Calculated properties

Compound; Space group; Functional; Result
Mg6S5Te; P3m1; DFT-PBEsol; "density 2.491 g/cm³; mean distance to the nearest neighbour 2.469 Å; lattice constant a 4.083 Å; lattice constant c 20.02 Å; mean distance from the Mg site to its 4 nearest neighbours 2.506 Å"
Sn2LaKO6; Amm2; DFT-PBE; "density 6.118 g/cm³; mean distance to the nearest neighbour 2.210 Å; lattice constant a 8.267 Å; lattice constant b 5.795 Å; lattice constant c 5.795 Å; mean distance from the Sn site to its 6 nearest neighbours 2.071 Å"